r2SCAN+rVV10 gives the reaction O-H* + O-Pd(hfac)* → (O)2Pd* + Hhfac (later ligand exchange; following O-H* + Pd(hfac)2 → O-Pd(hfac)* + Hhfac; the grafted Pd is bonded to one O and one OH of the surface) on OH-functionalized amorphous SiO$_{2}$ (4.1 groups/nm²) (computational cell spanning 1.45 nm^2) (remark: may be largely strain; one patch of a glass that a learned potential made) a theoretical HOMO–LUMO gap of the thin slab after reaction (including surface states, any gaseous by-product removed) of 1.19 eV.